Calculated properties

alpha-quartz SiO2 [P3221], Tc on Si's site, charge +2, spin 1/2, about C2 symmetry, nucleus: O with 2 Si at 1.58 to 1.62 Å, 3.91 Å from the atom with the most spin, mean of 2 alike by hybrid DFT (HSE06) → isotropic ¹⁷O hyperfine coupling a -0.46 MHz, axial ¹⁷O hyperfine coupling b (A∥ = a + 2b) -0.53 MHz, quadrupole coupling eQVzz/h of ¹⁷O -5.50 MHz, field-gradient asymmetry η 0.28, net spin on the atom (in its Voronoi cell) 0.002 electrons, net p spin on the atom (in its PAW sphere) 0.001 electrons
monoclinic hafnium(IV) oxide, vacancy–vacancy complex (VO–VO), charge +1, spin 1/2, on the O site with 4 Hf at a mean 2.20 Å and the O site with 3 Hf at a mean 2.08 Å, about C1 symmetry, nucleus: O with 3 Hf at 2.05 to 2.10 Å, 3.64 Å from the atom with the most spin by PBEsol on HSE06 geometries → isotropic ¹⁷O hyperfine coupling a -6.13 MHz, axial ¹⁷O hyperfine coupling b (A∥ = a + 2b) -2.33 MHz, quadrupole coupling eQVzz/h of ¹⁷O 0.81 MHz, net spin on the atom (in its Voronoi cell) 0.034 electrons